First-principles data

Crystal	Symmetry	Method	Shear elastic modulus [GPa]	Elastic modulus (E) [GPa]	Lateral contraction ratio ν	Mass per unit volume [g/cm^3]	Bulk modulus [GPa]	Universal anisotropy factor AU
NaC₁₀NF₁₄	P1̄	r²SCAN+rVV10	5.5	14.7	0.35	2.41	15.4	3.3